Relaxed structures from a DFT study of interstitial H in amorphous In-Ge oxide (In:Ge = 5:1)

They can include metastable forms and reference structures, such as a clean host or a free molecule. Learned potentials proposed many of the starting structures, and made any amorphous part.

A periodic cell (Ge10HIn50O95, charge -1), relaxed in r2SCAN:
156
Lattice="12.6994 0 0 0 12.6994 0 0 0 12.6994" pbc="T T T"
In 6.192 3.334 0.145
O 5.19 10.898 0.14
In 9.467 2.996 0.307
In 0.167 10.464 0.32
In 8.906 9.28 0.418
O 4.213 4.093 0.502
O 0.466 8.404 0.52
O 12.368 12.574 0.505
O 12.338 5.898 0.763
O 9.541 7.118 0.82
O 7.187 0.056 0.938
In 3.377 1.827 0.946
O 6.832 5.667 1.054
In 3.357 11.103 1.242
O 1.666 3.183 1.307
O 3.443 9.041 1.266
In 12.325 3.923 1.384
Ge 6.368 11.293 1.376
O 7.72 2.748 1.615
In 11.455 7.58 1.629
Ge 11.389 0.431 1.828
O 10.637 9.571 1.837
O 7.438 9.959 1.8
O 11.073 2.14 1.895
O 10.112 4.417 1.855
In 5.057 6.688 1.901
O 9.905 12.22 2.021
O 2.9 0.18 2.208
In 3.002 4.536 2.204
In 8.569 5.81 2.241
O 1.344 10.468 2.195
O 2.937 6.599 2.319
In 8.305 0.763 2.545
In 1.837 8.376 2.523
O 4.673 2.314 2.588
O 5.322 11.438 2.781
O 4.924 4.951 3.278
O 8.36 7.561 3.337
O 12.694 7.642 3.297
O 5.419 8.113 3.336
O 12.236 12.586 3.271
In 6.423 3.378 3.352
In 10.04 10.693 3.544
In 1.528 11.992 3.576
In 10.136 3.34 3.732
O 12.251 3.985 3.667
In 4.801 0.644 3.82
In 6.808 9.613 3.822
O 8.213 4.388 3.892
O 8.072 11.417 3.927
O 6.884 1.324 3.959
O 2.308 4.217 4.2
O 9.739 1.314 4.278
O 10.629 6.577 4.586
O 2.366 8.974 4.662
Ge 0.817 3.518 4.799
O 3.462 12.041 4.775
O 0.835 1.758 4.886
Ge 11.909 7.953 4.872
Ge 8.981 7.532 4.973
In 4.186 8.102 4.99
H 12.627 9.382 5.02
O 10.308 8.932 5.078
In 11.707 0.59 5.262
In 4.095 4.457 5.259
O 10.531 11.597 5.405
In 8.058 0.183 5.492
O 3.818 2.004 5.515
O 6.104 3.672 5.528
O 7.788 8.824 5.513
O 5.28 9.866 5.475
O 0.818 11.898 5.574
O 10.161 3.697 5.83
O 5.721 0.035 5.943
O 4.382 6.403 6.042
O 8.492 6.279 6.134
In 2.282 0.693 6.194
In 8.116 4.113 6.184
In 11.364 5.293 6.241
Ge 4.614 11.348 6.193
O 12.592 7.106 6.271
In 1.431 9.912 6.339
O 0.548 4.185 6.405
O 8.017 1.879 6.808
In 5.47 2.167 6.827
In 10.315 10.328 7
O 8.2 11.436 7.035
O 2.992 11.295 7.071
O 11.603 1.228 7.316
O 4.035 4.088 7.383
In 7.071 9.488 7.388
O 12.516 9.648 7.623
In 5.404 5.884 7.809
O 5.381 10.915 7.843
O 1.646 1.718 7.866
O 10.629 6.107 8.016
O 2.795 8.651 8.007
O 7.166 4.743 8.057
O 6.597 7.577 8.054
O 9.372 8.815 8.106
In 9.622 1.696 8.225
In 8.587 6.8 8.199
In 2.146 3.951 8.259
In 12.251 7.288 8.443
O 1.443 6.13 8.564
In 6.951 12.33 8.629
O 5.73 1.44 8.662
Ge 0.037 1.645 8.7
O 9.568 3.667 8.896
O 10.897 11.067 8.948
In 3.527 10.483 8.97
Ge 2.662 7.28 9.102
O 0.395 3.36 9.327
O 7.436 10.24 9.334
O 4.094 6.292 9.422
O 8.703 0.374 9.515
Ge 12.462 10.248 9.496
O 1.419 10.929 9.572
O 11.177 1.74 9.74
O 3.424 12.425 9.892
In 7.888 4.129 10.042
O 12.441 8.566 10.011
In 9.386 10.034 10.034
O 0.561 0.599 10.149
O 3.246 3.222 10.14
In 11.204 3.954 10.262
O 8.258 6.348 10.268
In 4.609 1.356 10.406
O 4.559 9.462 10.421
O 11.777 6.021 10.505
O 6.187 12.413 10.641
O 2.216 7.774 10.758
Ge 1.944 12.337 10.834
O 6.057 4.728 11.067
In 6.361 10.309 11.107
O 11.945 10.96 11.188
In 11.403 0.323 11.289
In 3.914 5.029 11.265
In 1.433 3.041 11.439
O 10.042 8.671 11.43
O 7.689 2.578 11.519
In 10.001 6.606 11.478
In 7.968 0.411 11.561
O 9.594 4.507 11.601
O 1.876 5.091 11.648
In 6.695 6.643 11.762
In 0.616 6.745 11.763
O 8.48 10.974 11.785
O 2.291 1.14 11.911
In 3.657 8.601 12.007
O 12.128 3.112 12.067
O 7.086 8.582 12.114
O 2.088 11.12 12.166
O 9.818 1.029 12.396
O 5.03 1.655 12.378
O 4.656 6.822 12.432

A periodic cell (Ge10HIn50O95, charge -1), relaxed in HSE06:
156
Lattice="12.6994 0 0 0 12.6994 0 0 0 12.6994" pbc="T T T"
In 6.186 3.277 0.146
O 5.219 10.901 0.153
In 9.453 2.973 0.313
In 0.216 10.455 0.259
In 8.9 9.259 0.415
O 4.232 4.073 0.528
O 0.422 8.4 0.522
O 12.333 12.533 0.474
O 9.569 7.094 0.82
O 7.224 0.046 0.942
In 3.372 1.832 0.942
O 12.378 5.886 0.861
O 6.833 5.707 1.091
O 3.399 9.046 1.223
In 3.365 11.094 1.184
O 1.681 3.171 1.353
In 12.326 3.895 1.395
Ge 6.395 11.293 1.38
O 7.704 2.741 1.611
In 11.449 7.585 1.667
Ge 11.393 0.434 1.8
O 11.048 2.136 1.83
O 7.444 9.952 1.807
O 10.083 4.398 1.863
In 5.059 6.665 1.93
O 10.558 9.53 1.877
O 9.923 12.229 2.054
O 2.934 0.153 2.158
In 2.987 4.544 2.219
In 8.572 5.804 2.248
O 1.343 10.47 2.173
O 2.933 6.604 2.296
In 1.834 8.387 2.534
In 8.316 0.761 2.556
O 4.703 2.269 2.575
O 5.366 11.433 2.791
O 12.301 0.005 3.231
O 4.895 4.922 3.289
O 8.368 7.53 3.347
O 12.686 7.691 3.331
O 5.392 8.115 3.337
In 6.409 3.367 3.359
In 9.992 10.674 3.547
In 1.547 12.019 3.513
O 12.228 3.961 3.638
In 10.114 3.352 3.737
In 4.838 0.621 3.808
In 6.761 9.638 3.818
O 8.184 4.383 3.888
O 8.061 11.429 3.934
O 6.902 1.327 3.965
O 2.289 4.245 4.223
O 9.752 1.334 4.266
O 10.64 6.603 4.606
O 2.363 8.964 4.668
Ge 0.782 3.565 4.803
O 3.468 12.081 4.77
O 0.82 1.817 4.925
Ge 11.892 7.978 4.912
Ge 8.971 7.554 4.978
In 4.183 8.103 5.003
H 12.599 9.414 5.03
O 10.283 8.942 5.095
In 11.723 0.595 5.235
In 4.084 4.449 5.278
O 5.241 9.88 5.445
O 10.552 11.601 5.37
In 8.068 0.19 5.493
O 3.84 2.031 5.521
O 6.1 3.671 5.539
O 7.747 8.827 5.485
O 0.855 11.951 5.497
O 10.118 3.739 5.819
O 5.723 0.033 5.933
O 4.414 6.403 6.031
In 2.287 0.745 6.15
O 8.522 6.302 6.149
In 8.092 4.141 6.177
Ge 4.613 11.355 6.189
In 11.307 5.33 6.253
In 1.426 9.989 6.279
O 0.474 4.253 6.379
O 12.514 7.172 6.359
O 8.028 1.879 6.8
In 5.5 2.142 6.807
In 10.332 10.367 7.001
O 8.209 11.446 7.027
O 3 11.287 7.053
O 11.598 1.229 7.305
O 4.024 4.119 7.391
In 7.108 9.486 7.388
O 12.524 9.923 7.546
O 1.639 1.737 7.839
In 5.397 5.9 7.82
O 5.388 10.904 7.824
O 6.602 7.582 8.048
O 7.169 4.764 8.066
O 10.596 6.054 8.075
O 2.803 8.624 8.064
O 9.339 8.829 8.066
In 9.621 1.697 8.225
In 8.574 6.803 8.216
In 2.178 3.927 8.301
In 12.259 7.125 8.548
O 5.72 1.412 8.638
O 1.473 6.086 8.601
In 6.956 12.313 8.628
Ge 0.035 1.647 8.68
O 9.563 3.636 8.945
In 3.526 10.472 8.958
O 10.844 11.065 8.97
Ge 2.663 7.262 9.146
O 0.396 3.352 9.324
O 7.433 10.238 9.335
Ge 12.469 10.286 9.41
O 8.682 0.395 9.499
O 4.104 6.287 9.456
O 1.44 10.931 9.574
O 11.191 1.724 9.732
O 12.434 8.603 9.874
O 3.431 12.425 9.879
In 9.377 9.991 10.025
O 0.565 0.59 10.11
O 3.26 3.217 10.143
In 7.893 4.131 10.061
In 11.205 3.921 10.285
O 8.26 6.333 10.293
In 4.631 1.326 10.388
O 4.543 9.489 10.447
O 11.811 6.012 10.564
O 6.205 12.404 10.639
O 2.189 7.732 10.799
Ge 1.945 12.342 10.803
O 6.078 4.714 11.108
In 6.364 10.301 11.108
O 11.984 10.949 11.143
In 11.398 0.277 11.25
In 3.942 5 11.29
In 1.443 3.023 11.419
O 10.027 8.643 11.42
In 7.988 0.392 11.545
O 7.69 2.566 11.525
In 10.003 6.587 11.492
O 9.616 4.489 11.618
O 1.913 5.051 11.687
In 6.707 6.626 11.804
O 8.482 10.95 11.776
O 2.269 1.14 11.9
In 0.65 6.671 11.865
In 3.675 8.55 11.995
O 12.168 3.145 12.066
O 7.088 8.57 12.103
O 2.097 11.145 12.144
O 9.832 1.022 12.35
O 4.999 1.645 12.354
O 4.669 6.798 12.45

A periodic cell (Ge10In50O95), relaxed in r2SCAN:
155
Lattice="12.6994 0 0 0 12.6994 0 0 0 12.6994" pbc="T T T"
In 6.206 3.385 0.111
O 5.148 10.958 0.147
In 9.367 3.076 0.277
In 8.928 9.316 0.336
O 4.23 4.123 0.535
In 0.002 10.463 0.503
O 0.425 8.405 0.585
O 12.423 12.628 0.638
O 9.602 7.167 0.723
O 7.167 0.115 0.92
In 3.439 1.854 1.007
O 6.911 5.681 1.09
O 12.632 5.867 1.06
In 3.265 11.128 1.183
O 1.706 3.181 1.315
O 3.416 9.077 1.261
Ge 6.364 11.343 1.344
In 12.344 3.875 1.456
O 7.667 2.768 1.6
In 11.466 7.503 1.733
O 10.697 9.637 1.739
O 10.119 4.349 1.767
O 7.472 10.033 1.764
Ge 11.409 0.454 1.949
O 11.163 2.148 2.049
In 5.124 6.695 1.954
O 9.895 12.284 1.992
O 2.936 0.183 2.232
In 2.967 4.598 2.22
O 1.343 10.503 2.231
In 8.717 5.856 2.26
O 2.968 6.65 2.38
In 8.278 0.777 2.547
In 1.848 8.412 2.564
O 4.664 2.34 2.668
O 5.403 11.472 2.825
In 6.429 3.421 3.337
O 4.917 4.977 3.298
O 8.126 7.549 3.323
O 5.382 8.206 3.327
In 10.034 10.72 3.442
O 12.186 12.449 3.351
O 10.639 6.385 3.492
O 12.655 8.103 3.487
In 1.536 12.033 3.605
O 12.263 3.963 3.743
In 10.187 3.35 3.761
In 6.678 9.808 3.775
In 4.8 0.663 3.865
O 8.259 4.359 3.9
O 8.099 11.492 3.904
O 6.904 1.374 3.983
O 2.267 4.243 4.246
O 9.782 1.279 4.369
Ge 11.615 7.291 4.631
O 2.39 8.992 4.665
O 3.419 12.08 4.809
O 0.818 1.7 4.884
Ge 0.812 3.476 4.861
Ge 8.693 7.645 4.945
In 4.205 8.106 5.001
O 10.318 8.514 5.07
In 11.665 0.48 5.327
In 4.074 4.454 5.272
O 10.568 11.376 5.361
In 8.04 0.243 5.505
O 6.09 3.696 5.532
O 7.73 9.015 5.455
O 5.223 9.918 5.493
O 3.765 2.058 5.575
O 0.793 11.859 5.618
O 5.663 0.088 5.936
O 10.127 3.653 5.866
O 4.358 6.405 6.05
O 12.253 6.498 6.016
In 8.096 4.111 6.149
O 8.723 6.309 6.066
In 2.249 0.705 6.233
Ge 4.586 11.391 6.237
In 1.524 9.939 6.304
O 0.604 3.964 6.559
O 7.992 1.924 6.876
In 5.442 2.206 6.854
In 10.537 10.036 6.877
In 11.352 4.782 6.958
O 12.473 9.151 6.954
O 8.083 11.547 7.042
O 2.966 11.336 7.119
O 11.6 1.228 7.351
O 4.079 4.11 7.427
In 7.076 9.591 7.388
In 5.395 5.917 7.82
O 6.609 7.61 7.875
O 5.341 10.959 7.874
O 1.662 1.647 7.964
O 7.246 4.839 8.027
O 9.266 8.893 8.017
O 2.742 8.685 8.064
In 8.588 6.87 8.166
In 12.379 7.417 8.154
In 9.618 1.672 8.267
In 2.198 3.882 8.303
O 10.69 6.22 8.287
O 1.433 6.177 8.486
In 6.923 12.391 8.637
O 5.712 1.479 8.688
Ge 0.033 1.636 8.749
O 9.732 3.723 8.794
O 11.095 10.909 8.807
In 3.509 10.493 9.01
Ge 2.626 7.295 9.149
O 0.381 3.381 9.319
O 7.4 10.281 9.342
O 4.078 6.319 9.434
O 8.775 0.265 9.533
O 1.357 10.969 9.59
O 11.173 1.753 9.78
Ge 12.438 10.299 9.828
O 12.503 8.577 9.858
In 9.375 10.27 9.941
In 7.967 4.204 9.994
O 3.422 12.401 9.961
O 0.577 0.653 10.244
O 3.267 3.209 10.166
O 8.244 6.418 10.231
In 4.615 1.348 10.445
In 11.266 3.97 10.366
O 4.557 9.468 10.444
O 6.195 12.457 10.655
O 11.859 5.976 10.759
O 2.211 7.755 10.821
Ge 1.942 12.354 10.898
O 6.097 4.773 11.054
In 6.35 10.342 11.12
In 3.962 5.05 11.28
In 10.034 6.736 11.341
O 10.01 8.796 11.268
O 11.829 11.061 11.33
O 7.7 2.616 11.435
In 11.537 0.618 11.52
In 1.509 3.032 11.52
O 9.582 4.559 11.531
In 7.992 0.443 11.567
O 1.926 5.069 11.644
In 6.753 6.658 11.823
O 8.455 11.029 11.775
In 0.691 6.702 11.94
O 2.35 1.128 11.977
In 3.698 8.574 12.034
O 12.173 2.966 12.11
O 7.072 8.617 12.131
O 1.951 11.115 12.189
O 5.059 1.696 12.401
O 9.794 1.124 12.468
O 4.7 6.815 12.484

A periodic cell (Ge10HIn50O95, charge +1), relaxed in r2SCAN:
156
Lattice="12.6994 0 0 0 12.6994 0 0 0 12.6994" pbc="T T T"
In 9.414 3.112 0.164
In 6.175 3.391 0.154
O 5.133 10.956 0.159
In 12.584 10.455 0.294
In 8.863 9.31 0.445
O 4.177 4.06 0.463
O 0.386 8.401 0.466
O 12.414 12.595 0.604
O 9.51 7.115 0.832
O 6.828 5.578 0.932
O 7.124 0.092 0.995
In 3.431 1.828 1.018
O 12.515 5.864 0.99
In 3.166 11.125 1.039
O 3.335 9.076 1.146
O 1.733 3.226 1.301
In 12.39 3.852 1.405
Ge 6.328 11.295 1.39
O 7.728 2.809 1.579
In 11.424 7.56 1.623
O 10.711 9.63 1.711
O 10.178 4.326 1.751
O 7.392 9.938 1.806
Ge 11.474 0.409 1.976
O 9.943 12.258 1.989
O 11.383 2.114 2.132
In 8.578 5.626 2.128
In 5.28 6.731 2.078
O 1.255 10.437 2.134
O 2.92 0.101 2.23
In 3.043 4.65 2.151
In 1.808 8.385 2.446
In 8.342 0.788 2.521
O 3.065 6.695 2.491
O 4.742 2.273 2.626
O 5.464 11.428 2.917
O 5.018 4.923 3.253
O 7.538 6.955 3.344
O 12.68 7.676 3.317
O 5.261 8.379 3.316
In 6.512 3.323 3.392
O 12.166 12.299 3.395
In 10.237 10.805 3.554
In 1.577 11.809 3.629
In 10.247 3.306 3.733
In 4.856 0.6 3.839
O 12.29 4.135 3.758
O 8.351 4.28 3.911
O 10.132 7.1 3.943
In 6.731 9.806 3.86
O 8.2 11.381 3.908
O 6.96 1.282 3.995
O 2.398 4.168 4.134
O 9.803 1.313 4.227
Ge 0.902 3.516 4.748
Ge 11.604 7.806 4.682
O 2.227 9.1 4.715
O 0.82 1.75 4.844
Ge 8.496 7.216 4.766
O 3.487 12.002 4.808
In 4.05 8.149 4.953
O 11.155 9.463 4.989
In 4.167 4.437 5.22
In 11.728 0.592 5.325
O 8.036 8.818 5.346
In 8.231 0.105 5.482
O 3.833 1.994 5.541
O 6.187 3.628 5.555
O 5.305 9.832 5.632
O 10.306 11.828 5.605
O 0.82 11.883 5.631
O 10.273 3.63 5.85
O 5.748 0.014 5.97
O 4.358 6.428 5.968
O 8.692 6.121 6.109
O 12.092 6.988 6.122
In 2.282 0.705 6.183
In 8.221 3.948 6.306
Ge 4.614 11.377 6.256
O 0.78 4.137 6.41
In 1.482 9.982 6.479
In 11.563 5 6.553
In 5.515 2.103 6.812
O 8.09 1.717 6.862
In 10.283 10.216 6.905
O 8.107 11.267 7.025
O 3.016 11.409 7.148
O 11.632 1.253 7.369
O 4.09 4.1 7.357
In 6.929 9.518 7.351
O 12.537 9.613 7.65
In 5.335 5.915 7.773
O 6.644 7.571 7.827
O 1.654 1.702 7.889
O 5.368 10.958 7.941
O 7.134 4.828 8.019
O 9.93 8.453 8.014
O 2.785 8.781 8.01
In 8.598 6.776 8.14
In 2.243 3.801 8.225
In 9.646 1.53 8.323
O 10.746 5.769 8.293
O 1.124 6.448 8.422
In 11.928 7.543 8.382
In 6.981 12.298 8.639
O 5.82 1.462 8.684
Ge 0.03 1.743 8.717
O 9.387 3.555 8.726
O 10.844 11.133 8.757
Ge 2.482 7.344 9.006
In 3.529 10.56 9.043
O 0.375 3.493 9.229
O 3.884 6.3 9.312
O 7.568 10.106 9.35
Ge 12.382 10.541 9.448
O 1.329 11.16 9.461
O 8.785 0.151 9.635
O 11.171 1.907 9.762
In 7.819 4.145 9.963
In 11.131 4.217 9.958
O 3.424 12.448 9.988
O 3.235 3.166 10.128
O 12.454 8.846 10.098
O 0.606 0.836 10.235
O 8.192 6.411 10.198
In 9.45 10.514 10.215
H 0.706 8.669 10.345
In 4.675 1.35 10.42
O 4.56 9.443 10.422
O 11.743 6.221 10.647
O 6.198 12.379 10.624
O 2.047 7.877 10.693
Ge 1.905 12.433 10.864
O 6.003 4.748 10.966
In 6.373 10.274 11.106
O 11.743 11.239 11.109
In 3.904 5.003 11.218
O 9.605 4.585 11.421
In 9.889 6.768 11.421
O 9.99 8.845 11.409
In 11.544 0.791 11.537
O 7.659 2.625 11.473
In 1.449 3.009 11.466
O 1.869 5.066 11.555
In 7.893 0.464 11.661
In 6.628 6.644 11.72
In 0.624 6.635 11.913
O 8.345 11.047 11.93
O 2.303 1.124 12.028
In 3.642 8.503 11.955
O 12.135 2.986 12.088
O 1.86 11.101 12.062
O 7.037 8.557 12.162
O 5.071 1.666 12.386
O 4.608 6.757 12.442
O 9.756 1.129 12.501

A periodic cell (Ge10HIn50O95, charge +1), relaxed in HSE06:
156
Lattice="12.6994 0 0 0 12.6994 0 0 0 12.6994" pbc="T T T"
In 6.148 3.321 0.1
In 9.324 3.064 0.25
O 5.167 10.939 0.16
In 8.912 9.344 0.363
O 4.193 4.046 0.457
O 0.415 8.396 0.45
In 12.647 10.478 0.472
O 12.461 12.65 0.691
O 9.536 7.139 0.839
O 7.24 0.044 0.908
In 3.409 1.819 1.039
O 6.815 5.662 0.971
O 12.523 5.863 1.002
O 3.304 9.06 1.118
In 3.233 11.094 1.073
O 1.734 3.251 1.306
Ge 6.383 11.304 1.343
In 12.381 3.873 1.433
O 7.644 2.793 1.578
In 11.453 7.593 1.564
O 10.751 9.675 1.663
O 10.13 4.322 1.785
O 7.457 9.965 1.779
Ge 11.467 0.457 2.014
O 9.953 12.291 2.005
O 11.333 2.156 2.102
In 3.063 4.655 2.141
In 8.595 5.667 2.122
O 2.909 0.08 2.208
In 5.381 6.703 2.233
O 1.284 10.407 2.211
In 8.308 0.736 2.54
O 3.129 6.686 2.466
In 1.856 8.358 2.506
O 4.718 2.236 2.647
O 5.512 11.477 2.864
O 4.996 4.88 3.272
O 12.639 7.709 3.29
O 5.267 8.426 3.33
In 6.484 3.304 3.383
O 7.458 6.873 3.364
O 12.163 12.341 3.415
In 10.217 10.82 3.538
In 1.566 11.876 3.608
O 12.279 4.111 3.741
In 10.235 3.332 3.769
In 6.723 9.878 3.829
In 4.86 0.597 3.872
O 8.316 4.248 3.921
O 10.036 7.08 3.897
O 8.211 11.441 3.905
O 6.97 1.286 3.999
O 2.364 4.203 4.147
O 9.841 1.331 4.248
Ge 11.52 7.774 4.62
O 2.277 9.017 4.704
Ge 0.873 3.546 4.774
Ge 8.429 7.229 4.751
O 3.478 11.995 4.79
O 0.801 1.78 4.868
O 11.002 9.413 4.907
In 4.114 8.165 4.999
In 4.128 4.441 5.229
In 11.725 0.622 5.345
O 7.951 8.83 5.277
In 8.263 0.156 5.511
O 6.126 3.616 5.541
O 3.776 1.997 5.566
O 5.305 9.88 5.614
O 10.329 11.84 5.629
O 0.826 11.887 5.603
O 10.234 3.706 5.875
O 5.69 0.06 5.954
O 4.428 6.421 5.951
O 12.002 6.928 6.029
O 8.602 6.168 6.107
In 2.254 0.7 6.183
In 8.157 3.997 6.212
Ge 4.593 11.404 6.261
O 0.729 4.136 6.439
In 1.509 9.966 6.415
In 11.525 4.988 6.702
O 8.125 1.821 6.832
In 5.453 2.133 6.824
In 10.497 10.262 6.907
O 8.028 11.337 6.992
O 2.983 11.41 7.131
In 6.932 9.536 7.276
O 12.483 9.5 7.344
O 11.632 1.288 7.386
O 4.073 4.1 7.352
In 5.373 5.913 7.768
O 6.662 7.583 7.805
O 1.647 1.656 7.911
O 5.328 10.975 7.916
O 7.158 4.792 8.026
O 2.78 8.789 7.985
O 9.785 8.668 8.113
In 8.612 6.806 8.153
In 11.958 7.641 8.215
In 9.652 1.656 8.312
In 2.268 3.714 8.252
O 10.676 6.008 8.272
O 1.087 6.505 8.369
In 6.964 12.308 8.605
O 5.765 1.433 8.657
Ge 0.033 1.702 8.756
O 9.557 3.648 8.886
O 10.937 11.065 8.894
Ge 2.468 7.344 8.961
In 3.509 10.565 9.026
O 3.862 6.291 9.241
O 0.406 3.437 9.271
O 7.443 10.087 9.277
O 8.733 0.269 9.501
O 1.335 11.086 9.541
O 11.196 1.825 9.806
Ge 12.381 10.604 9.777
In 7.869 4.158 9.996
O 12.467 8.83 9.992
In 9.364 10.095 9.978
O 3.419 12.448 10.002
O 3.269 3.174 10.138
O 0.591 0.726 10.234
In 11.207 4.056 10.248
O 8.197 6.4 10.215
H 0.699 8.604 10.279
In 4.725 1.299 10.431
O 4.509 9.497 10.447
O 2.018 7.863 10.647
O 6.238 12.37 10.615
O 11.749 6.059 10.748
Ge 1.936 12.437 10.919
O 6.048 4.727 11
In 6.353 10.276 11.081
In 3.944 5.017 11.19
O 11.827 11.226 11.337
In 9.902 6.676 11.437
O 10.045 8.729 11.373
In 8.03 0.394 11.542
O 7.649 2.569 11.455
In 1.516 3.056 11.5
In 11.608 0.785 11.608
O 9.55 4.55 11.551
O 1.919 5.088 11.571
In 6.633 6.657 11.747
O 8.446 10.974 11.73
In 0.637 6.617 11.919
In 3.589 8.489 11.926
O 2.265 1.161 12.04
O 12.182 3.023 12.066
O 7.097 8.579 12.096
O 1.9 11.143 12.138
O 4.599 6.767 12.269
O 5.017 1.617 12.401
O 9.797 1.14 12.48

A periodic cell (Ge10HIn50O95, charge +1), relaxed in r2SCAN:
156
Lattice="12.6994 0 0 0 12.6994 0 0 0 12.6994" pbc="T T T"
In 6.186 3.337 0.123
O 5.171 10.898 0.13
In 9.398 3.054 0.255
In 9.08 9.498 0.398
O 4.192 4.061 0.469
O 0.488 8.407 0.516
In 0.055 10.483 0.516
O 12.477 12.651 0.698
O 12.403 5.866 0.797
O 9.541 7.227 0.76
O 7.181 0.063 0.918
O 6.87 5.544 0.922
In 3.417 1.829 1.011
In 3.306 11.116 1.234
O 1.691 3.221 1.291
O 3.399 9.079 1.252
Ge 6.391 11.28 1.322
In 12.358 3.901 1.418
O 7.707 2.744 1.589
In 11.478 7.563 1.578
O 10.809 9.669 1.704
O 7.43 9.888 1.696
O 10.154 4.358 1.792
Ge 11.418 0.433 1.99
O 9.921 12.224 1.983
O 11.238 2.141 2.066
In 3.013 4.62 2.149
In 8.627 5.705 2.073
In 5.258 6.707 2.08
O 2.897 0.158 2.267
O 1.324 10.433 2.279
O 3.062 6.651 2.408
In 8.296 0.735 2.533
O 4.714 2.268 2.633
In 1.872 8.359 2.55
O 5.423 11.433 2.798
O 4.975 4.912 3.246
O 7.515 6.911 3.303
O 0.01 7.582 3.274
O 5.274 8.361 3.322
In 6.467 3.321 3.372
O 12.114 12.342 3.418
In 10.216 10.806 3.61
In 10.2 3.294 3.744
O 12.244 4.086 3.728
In 1.519 11.944 3.652
In 6.715 9.828 3.798
In 4.796 0.617 3.883
O 8.3 4.239 3.924
O 10.123 7.066 3.883
O 8.168 11.426 3.863
O 6.922 1.271 3.998
O 2.3 4.22 4.157
O 9.789 1.275 4.254
Ge 11.629 7.708 4.636
Ge 8.485 7.224 4.708
O 2.294 8.962 4.713
Ge 0.827 3.52 4.793
O 3.433 11.98 4.804
O 0.765 1.742 4.862
O 11.204 9.387 4.896
In 4.169 8.172 5.042
In 4.09 4.469 5.204
O 8.034 8.847 5.198
In 11.674 0.584 5.374
In 8.194 0.177 5.49
O 3.689 2.018 5.509
O 6.082 3.619 5.537
O 5.343 9.9 5.59
O 10.31 11.744 5.656
O 0.755 11.85 5.656
O 10.203 3.591 5.866
O 5.599 0.113 5.996
O 4.395 6.41 5.983
O 12.15 6.843 6.025
O 8.662 6.142 6.063
In 2.217 0.679 6.228
In 8.125 3.953 6.199
Ge 4.588 11.381 6.294
In 1.498 9.904 6.401
O 0.632 4.108 6.461
In 11.382 4.997 6.633
O 8.114 1.808 6.883
In 5.295 2.196 6.851
In 10.675 10.131 6.909
O 7.913 11.479 6.992
O 2.935 11.347 7.135
In 7.156 9.546 7.296
O 11.638 1.249 7.4
O 4.022 4.107 7.352
O 12.571 9.262 7.43
O 6.645 7.593 7.745
In 5.412 5.887 7.753
O 1.66 1.695 7.935
O 9.314 8.9 7.884
O 5.293 10.973 7.942
O 7.196 4.779 8.006
O 2.831 8.683 7.994
In 8.604 6.863 8.106
In 2.147 3.917 8.249
O 10.643 6.129 8.2
In 9.662 1.592 8.317
In 12.272 7.385 8.433
O 1.412 6.207 8.483
In 6.867 12.41 8.567
O 5.747 1.564 8.688
Ge 0.053 1.651 8.777
O 9.606 3.627 8.867
O 11.101 10.975 8.88
In 3.475 10.502 9.03
Ge 2.673 7.296 9.07
O 0.38 3.393 9.343
O 7.384 10.2 9.32
O 4.106 6.304 9.378
O 8.789 0.109 9.526
O 1.368 10.933 9.67
O 11.183 1.747 9.818
Ge 12.429 10.304 9.881
In 9.333 10.469 9.911
In 7.893 4.15 9.962
O 3.426 12.422 9.986
O 3.227 3.228 10.134
O 12.398 8.584 10.125
O 0.589 0.633 10.237
O 8.197 6.39 10.193
In 11.203 3.983 10.294
In 4.594 1.408 10.418
O 4.516 9.454 10.457
O 11.787 6.039 10.575
O 6.194 12.512 10.599
O 2.228 7.764 10.73
Ge 1.957 12.373 10.937
O 6.015 4.67 10.975
In 6.254 10.44 11.029
In 3.914 5.036 11.245
H 7.907 8.54 11.187
O 9.74 8.788 11.192
In 9.974 6.722 11.36
O 11.808 11.083 11.387
O 7.709 2.602 11.454
In 1.478 3.073 11.503
In 7.976 0.458 11.566
In 11.589 0.659 11.578
O 9.57 4.591 11.566
O 1.888 5.12 11.641
In 6.655 6.534 11.729
In 0.633 6.77 11.782
O 7.154 8.548 11.824
O 8.369 11.035 11.797
O 2.309 1.171 11.989
In 3.642 8.549 12.038
O 12.131 2.986 12.088
O 1.985 11.151 12.242
O 5.049 1.642 12.394
O 9.796 1.094 12.481
O 4.72 6.832 12.511
